Computed values

crystal  symmetry  theory  incompressibility [GPa]
LaPd4Ga  Cmmm  DFT-PBEsol  142
TiW₂Re₄  I4mm, no. 107  PET-MAD-S 1.6 (machine-learned potential)  233